{"compound": "V2WO6", "space_group": "P4_2/mnm", "method": "HSE06 (on a learned potential's structures, which DFT didn't relax again where its forces were small, with any size correction from that potential's own relaxations, and in HSE06's lattice)", "migration barrier for interstitial H in all three directions, by HSE06 [eV]": 1.211}
{"compound": "scheelite-type LuVO4", "method": "HSE06 (on a learned potential's structures, which DFT didn't relax again where its forces were small, with any size correction from that potential's own relaxations, and in HSE06's lattice)", "migration barrier for interstitial H in all three directions, by HSE06 [eV]": 0.622}
{"compound": "ilmenite-type MnTiO3", "method": "a search for hops corrected in HSE06 (with a learned potential, which alone relaxed some or all structures)", "migration barrier for interstitial H in all three directions, by HSE06 [eV]": 0.649}
{"compound": "Y2MoO5", "space_group": "Pnma", "system": "ion: H, by: interstitial, directions: 3", "method": "a search for hops corrected in HSE06 (with a learned potential, which alone relaxed some or all structures)", "remark": "here with no correction for the supercell's size", "migration barrier for interstitial H in all three directions, by HSE06 [eV]": 1.121}
{"compound": "pyrochlore Pr2Sn2O7", "system": "ion: H, by: interstitial, directions: 3", "method": "a search for hops corrected in HSE06 (with a learned potential, which alone relaxed some or all structures)", "migration barrier for interstitial H in all three directions, by HSE06 [eV]": 0.712}
{"compound": "Hf2TiO6", "space_group": "Pbcn", "system": "ion: H, by: interstitial, directions: 3", "method": "HSE06 (on a learned potential's structures, which DFT didn't relax again where its forces were small, with any size correction from that potential's own relaxations, and in HSE06's lattice)", "migration barrier for interstitial H in all three directions, by HSE06 [eV]": 1.168}
{"compound": "Na2TiGeO5", "space_group": "P4/nmm", "method": "HSE06 (on a learned potential's structures, which DFT didn't relax again where its forces were small, with any size correction from that potential's own relaxations, and in HSE06's lattice)", "migration barrier for interstitial H in all three directions, by HSE06 [eV]": 1.205}
{"compound": "Y3In5O12", "space_group": "Ia-3d", "method": "a search for hops corrected in HSE06 (with a learned potential, which alone relaxed some or all structures)", "migration barrier for interstitial H in all three directions, by HSE06 [eV]": 0.591}